Computed values

a-La$_{0.31}$Zr$_{0.31}$Y$_{0.2}$Ta$_{0.18}$O$_{1.84}$
functional: r²SCAN+rVV10
remark: a learned potential made the glass
average BEC of La: 4.25 e
average BEC of O: -2.52 e
average BEC of Ta: 5.62 e
average BEC of Y: 3.86 e
average BEC of Zr: 4.92 e